Simulation summary

Calculations on the electron-induced ion-pair dissociation of gaseous GeCl3(NiPr2) into the GeCl3⁻ anion and a rearranged NiPr2⁺ cation with ωB97M-V//ωB97X-D3(BJ) (remark: not checked against measurements) yield a reaction threshold energy from thermochemistry at 0 K of 4.25 eV.
Calculations on the reaction O-H* + (O)2AlCl* → (O)3Al* + HCl (later ligand exchange; following O-H* + AlCl3 → O-AlCl2* + HCl and then O-H* + O-AlCl2* → (O)2AlCl* + HCl; the grafted Al is bonded to two O and one OH of the surface) on OH-covered a-SiO2 with 4.1 OH nm⁻² (slab model with a 1.45 nm² lateral cell) with RPBE//r²SCAN+rVV10 (remark: not checked against measurements; one patch of a glass that a learned potential made) yield a reaction energy with products at infinite separation of 1.18 eV, a ΔE_rxn (separated products, best site found) of 1.09 eV, a pre-desorption reaction energy (to adsorbed products) of 0.98 eV and a desorption energy E_des (gaseous product) of 0.20 eV.
With r²SCAN, we obtain for an In atom (bonded to 6 O; 2.65 Å from the defect) at interstitial H (charge +1; as a hydroxyl; nearest metals Zn at 2.4 Å, In at 2.6 Å, In at 2.7 Å, Zn at 2.8 Å and Ga at 2.9 Å) in amorphous In-Ga-Zn oxide (In:Ga:Zn = 2:2:1) (remark: not checked against measurements; a learned potential made the glass; without the cell's charged background, about 0.2 eV higher per unit of positive charge; with the core hole its sign may differ) an initial-state ΔBE(In 1s) vs. the In mean in the defect-free film of -0.02 eV and an In 1s BE shift (initial state only, same atom, defective minus pristine) of -0.21 eV.
With rev-vdW-DF2, we obtain for Ta_B in free-standing monolayer h-BN (remark: depends on the cell's size; not checked against measurements) an E^f[X⁰] with bcc Ta and α-B as reference states of 6.52 eV.
Calculations on the reactant complex of the gas-phase oxidative addition Rh(hfac)(CO) + NH3 → RhH(hfac)(NH2)(CO) (singlet; hfac: hexafluoroacetylacetonate) with PBE0-D3(BJ)//ωB97X-D3(BJ) (remark: not checked against measurements) yield an enthalpy minus the summed enthalpies of the isolated reactants, all at 298 K of -179.1 kJ mol⁻¹.
With r²SCAN+rVV10, we obtain for wurtzite AlN doped with 33.3% Gd on the cation sites ((0001) epitaxial film, biaxial strain of +3%, alloy modelled by one Al32Gd16N48 SQS, spatially uniform P reversal passing through hexagonal BN-like layers) a P_sp (half the switching charge along c) of 92.6 μC cm⁻², an average displacement of the anions with respect to the cations of 0.987 Å and an average effective charge carried by an anion during switching of -3.07 e.
Calculations on the reaction NH3(g) → NH2* + H* (dissociative adsorption) at neighbouring atoms of two dimers in one row (bare Ge and bare Ge) on clean Si(001)-2×1 (2.36 nm² cell) with r²SCAN+rVV10 (remark: this method missed its lab check on barriers; a state with two lone dangling bonds may have a lower, spin-polarized form) yield a transition state energy with respect to the isolated reactants of -0.05 eV and a reverse activation barrier E_a(rev) of 0.94 eV.
Calculations on N on O's site in amorphous In-Ga-Zn oxide (In:Ga:Zn = 2:1:1) (mean over sites) with HSE06 (relaxed in HSE06) (remark: a learned potential made the glass; not checked against measurements, and a related check on crystals missed) yield a trap depth E_c − E_t (+/0) of 0.74 eV, a trap depth E_c − E_t (0/-) of 0.85 eV, a trap level E_t − E_v (+/-) of 1.61 eV, a trap level E_t − E_v (+/0) of 1.65 eV and a trap level E_t − E_v (0/-) of 1.54 eV.
Calculations on interstitial O in amorphous Ga-Zn oxide (Ga:Zn = 1:1) (at a site where it rests at charge 0 as a peroxide ion, with O bonded to Ga at 1.91 Å, Zn at 2.00 Å, and O bonded to Ga at 1.89 Å, Zn at 2.32 Å, Fermi level at the conduction band minimum, against ½O2) with HSE06 (relaxed in HSE06) (remark: a learned potential made the glass; not checked against measurements, and a related check on crystals missed; one site in one model; a lower form of another sort isn't counted) yield a defect formation energy E^f[X^q] for q = -1 of 0.00 eV.
With r²SCAN+rVV10, we obtain for the reaction HfCl4 → HfCl3* + Cl* at a full inhibitor layer of bis(dimethylamino)dimethylsilane (bound by SiMe2(NMe2)2 → SiC6H17N2* + ½ H2; 0.7 per nm²) on clean Co(0001) (1.47 nm² of surface per supercell) a d_TS(Hf–Cl), reacting atoms of 3.74 Å and a d_TS(Cl–Co), reacting atoms of 3.02 Å.
Calculations on 3-layer WS2 with AbA BcB CbC stacking (bottom-up stacking notation, uppercase anions) with DFT-LDA (remark: not checked against measurements) yield a lattice const. (fixed to the 1L value) of 3.131 Å, an electrostatic potential jump from the vacuum below to the vacuum above of -79.4 mV and an OOP 2D polarization (positive when pointing up) of -0.703 pC/m.
With r²SCAN ΔSCF on r²SCAN+rVV10 geometries, we obtain for a surface Al atom (bonded to 6 Ni and 4 Al, and to Cl of the adsorbate; 0.1 Å above the adsorbate-free surface's top heavy atom) beside intact adsorbed MoOCl4 on clean (110) surface of NiAl (at a coverage of 1.08/nm²) (remark: its lab check passed, but had no case like this; may be in another magnetic state; its calibration, in a metal, may not carry over; at best metastable, as a reacted form is lower) an Al 2p3/2 BE (vs. E_F, one-point calibration to experiment) of 72.81 eV.
Calculations on a lattice vacancy in diamond cubic Si (space group Fd-3m, #227) (charge -1, spin 1/2, about C2v symmetry, nucleus: Si with 4 Si at 2.36 to 2.40 Å, 2.4 Å from the atom with the most spin, mean of 2 alike) with PBEsol on HSE06 geometries (remark: not the lowest state that a search found; the ground state is unsure) yield a N↑ − N↓ in the atom's Voronoi cell of 0.049 electrons.
With ωB97M-V/SMD//B3LYP-D4, we obtain for the first transition state in the aqueous oxidation of the Si-Si bond of Si(SiH3)2(OH)-SiH3 (a cluster model of silicon) by H2O2 (2 further explicit waters, etchant at 1 mol/L, multistep oxidation; at this point: Si-O forms and 2 H transfers) a Wiberg bond order (WBO) of the silicon–silicon bond to the leaving group of 0.91, an IAO-derived charge of the silicon center of 0.69 e, an IAO partial charge of the leaving silicon atom of 0.32 e and a Wiberg bond index of the forming Si–O bond of 0.41.
With harmonic transition-state theory on RPBE//rev-vdW-DF2, we obtain for HI* → H* + I* on hexagonal MoSi2(10-11) (Si-terminated) (remark: the surface itself rearranges) a log10 k_b (s⁻¹ per site, unit coverages) at 300 °C of 0.4.
With r²SCAN+rVV10//rev-vdW-DF2, we obtain for cyclo[C(CH2CH3)CH2CH2CH2CH2]_ads → cyclo[C(CH2CH3)CH2CH2CH2CH]_ads + H_ads at the Al/Co-terminated CoAl(110) surface (remark: the same calculation in rev-vdW-DF2 missed its lab check; no saddle, as the path falls straight to the products; the slab's lower magnetic state isn't used; the top lies below the separated reactants or products) a forward barrier on the proposed reaction coordinate, measured from the adsorbed reactant of -0.06 eV.